{"formula": "heavily doped ZnSe (F-43m) with 3.12% substitution of Se by Sb ([Sb] = 6.9×10²⁰ cm⁻³)", "case": "periodic array of neutral dopants, at the undoped r2SCAN lattice, site symmetry -43m, no spin-orbit coupling", "xc": "LAK on r²SCAN geometries", "remark": "not checked against measurements; another form is close in energy, and other methods may prefer it; its carriers are neither clearly free nor bound", "magnetic moment per dopant atom [μ_B]": 1, "Sb magnetic moment [μ_B]": 0.31, "magnetic moment on the ligands of Sb [μ_B]": 0.09}
{"formula": "vapor-phase conversion of ReF6 to Re(CH3N(CH3)NH)F5 by protonolysis with (CH3)2NNH2 (byproduct HF)", "xc": "transition-state theory with Eckart tunneling on ωB97M-V//ωB97X-D3(BJ)", "remark": "this method missed its lab check on rates; overstated, as the saddle lies below the reactants; strong spin-orbit coupling is left out", "base-10 logarithm of the limiting high-pressure rate constant k∞ in cm³ molecule⁻¹ s⁻¹ at 100 °C": -13.7, "base-10 logarithm of the limiting high-pressure rate constant k∞ in cm³ molecule⁻¹ s⁻¹ at 200 °C": -14.2, "base-10 logarithm of the limiting high-pressure rate constant k∞ in cm³ molecule⁻¹ s⁻¹ at 300 °C": -14.5, "base-10 logarithm of the limiting high-pressure rate constant k∞ in cm³ molecule⁻¹ s⁻¹ at 400 °C": -14.7}
{"formula": "solid Gd(bipy)(S2CNEt2)3", "case": "molecular crystal, space group P21/c, 4 formula units per primitive cell", "xc": "r²SCAN-D4//rev-vdW-DF2", "remark": "the same calculation in rev-vdW-DF2 missed its lab check on differences between like compounds", "static energy of sublimation ΔE_sub, phonons and molecular vibrations excluded [kJ/mol]": 245.9, "latent heat of sublimation at 298 K, estimated by subtracting 2RT from the static energy [kJ/mol]": 241.0, "ΔE_disp (D4 part of the static sublimation energy) [kJ/mol]": 140.2}
{"formula": "Zn replacing Hf near the interface of an amorphous HfO2 layer on amorphous In3GaZn2O8", "case": "1.7 Å into the amorphous HfO2 from interface 2, at a site bonded to 6 O", "xc": "HSE06", "remark": "one site in one model; a metastable level; involves a charge at which the stack's own anions bond to each other; not converged with the cell's size; this method missed its lab check", "thermodynamic charge-state transition energy (+2/+1) measured from the valence band top of amorphous In3GaZn2O8 [eV]": 1.79, "CTL (+2/+1) depth below the a-In3GaZn2O8 CBM [eV]": 0.47, "thermodynamic charge-state transition energy (+2/+1) measured from the valence band top of amorphous HfO2 [eV]": 1.74, "CTL (+2/+1) depth below the a-HfO2 CBM [eV]": 3.81}
{"formula": "2H-stacked MoTe2 (P63/mmc) in which phosphorus substitutes for 1.56% of the tellurium atoms (impurity density 4.1×10²⁰ cm⁻³)", "case": "bulk layered crystal, periodic array of neutral dopants, at the undoped r2SCAN+rVV10 lattice, no spin-orbit coupling", "xc": "LAK on r²SCAN+rVV10 geometries", "remark": "not checked against measurements", "ΔEC on doping (host-core aligned) [eV]": 0.026, "spectral weight PKm(k) of the conduction band edge state [%]": 97, "P contribution to the conduction band minimum [%]": 0.3, "conduction band edge spin splitting (minority minus majority) [eV]": 0.017}
{"formula": "bixbyite In2O3", "sg": "No. 206", "case": "Zr–Zn complex (Zr_In–Zn_In), in its lowest form at each charge", "xc": "HSE06", "remark": "its two charges lie on unlike sites or axes; not checked against measurements", "(+/0) donor level above the valence band [eV]": 0.50, "pressure dependence of the (+1/0) level above EV, d(ET − EV)/dP [meV/GPa]": -10, "d[EC − ε(+1/0)]/dP [meV/GPa]": 47}
{"formula": "reaction cyclo[C(CHCH2)CHCHCHCH]* → cyclo[C(CCH2)CHCHCHCH]* + H* on Ru/Si-terminated CsCl-type RuSi(110) precovered with 14.4 Si per nm²", "case": "0.97 nm² cell", "xc": "harmonic transition-state theory on RPBE//rev-vdW-DF2", "remark": "the surface itself rearranges; the barrier may be too high, as the path starts above the reactants' lowest state; the layer rearranges into a higher form than its reference, and a lower one may exist", "common logarithm of the rate constant of the back reaction in s⁻¹ per site, at 300 °C and unit coverages": 1.8}
{"formula": "w-AlN", "case": "Zr–Sc complex (Zr_Al–Sc_Al), charge 0, spin 1/2, about C1 symmetry, nucleus: Zr with 4 N at 2.04 to 2.12 Å, part of the defect and with the most spin", "xc": "HSE06", "remark": "hardly checked against measurements for such a metal; much of the isotropic part may be the PAW potential's error; the isotropic part is numerically unsure by about 3 MHz; the orbital term is left out, and may be large; the isotropic part lacks core polarization", "isotropic ⁹¹Zr HFCC [MHz]": -37.0}
{"formula": "hydroxylated MgO(111) (13.1 bridging OH/nm²)", "case": "C atom (in C5H5MgO3; bonded to H, 2 C and Mg) of the adsorbed product of the step O-Mg(C5H5)* + O3 → O-Mg(C5H5O3)* (earlier: MgCp2 binds at O-H and loses Cp as CpH), coverage 1.09 per nm²", "xc": "PBEsol ΔSCF on r²SCAN+rVV10 geometries", "remark": "its lab check passed, but had no case like this; the product may have lower forms", "EB(C 1s) (adsorbate-free surface E_vac = 0, calibrated to one experimental line) [eV]": 286.78}
{"formula": "m-HfO2(010) clad between Pt(111) electrode layers", "case": "Hf atom (bonded to 6 O at 2.01 to 2.23 Å and 1 Pt at 3.43 Å; 2.2 Å from the defect's centre; 2.6 Å into the monoclinic HfO2(010) from the electrode's outer plane) at an O vacancy (4.1 Å into the monoclinic HfO2(010) from the electrode's outer plane) in a stack", "xc": "PBEsol ΔSCF on r²SCAN geometries", "remark": "atoms' shifts narrowly missed their lab check; one small model of the interface; atoms move off their sites; the defect has rebonded away from its first site; the frozen core made Hf's shifts 21% too large in test molecules", "Hf 4f CLS vs. the same atom with the defect absent [eV]": 0.31, "initial-state part of the defect-induced Hf 4f BE shift (same atom, with vs. without the defect) [eV]": 0.49, "Hf 4f ΔBE, final-state part (with defect minus without, same atom) [eV]": -0.18}
{"formula": "the aqueous cleavage of the Si-H bond of Si(OSiH3)2(SiH3)-H (a cluster model of silicon's native oxide) by F⁻ with NH4⁺", "case": "3 further explicit waters, etchant at 1 mol/L, its parts already together, associative path", "xc": "B3LYP-D4/C-PCM", "remark": "this method missed its lab check", "Gibbs free energy rise ΔG (25 °C, between the two barrier-defining points of ωB97M-V) [kJ/mol]": 82.0}
{"formula": "diamond (C)", "case": "substitutional Zr dopant, net spin 1 μB at charge +1 and 0 μB at charge 0", "xc": "r²SCAN + one-dimensional multiphonon theory with HSE06 coupling", "remark": "such values missed their lab check badly, and real capture can be far faster", "direct non-radiative multiphonon capture cross-section for holes at 300 K, defect initially in charge state 0 [cm²]": 1.1e-14}